DFT results

Compound, Symmetry, Functional, Density-of-states mass of conduction electrons [m_e], Conduction-band effective DOS at room temperature [cm^-3], Energy distance from the lowest conduction band to the next [eV], Hole effective mass [m_e], Density of states effective mass of holes [m_e], NV (300 K) [cm^-3]
K(NH3)2NH2, "C2221, No. 20", r2SCAN+rVV10, 0.47, 8.2e+18, 2.82, 5.1, 10, 8.3e+20
K3Pr2PmSe6, "C2/m, No. 12", r2SCAN+rVV10, 1.3, 3.8e+19, 0.36, 0.75, 1.4, 4.2e+19